First-principles data

Ag3Zn3In (P63/m) / DFT (r2SCAN) / density of electronic states at ε_F 0.24 per eV per atom
Ti2PdAl (Cmmm, orthorhombic) / DFT (r2SCAN) / unscreened free-carrier plasma energy ħω_p 3.67 eV / smallest eigenvalue of the unscreened plasma frequency tensor 2.84 eV / energy of the lowest plasmon mode 15.71 eV / −ε_1/ε_2 at 633 nm 0.16 / fraction of incident sunlight absorbed by an opaque specimen 40 % / luminous transmittance T_lum for a 10 nm thin film 26 %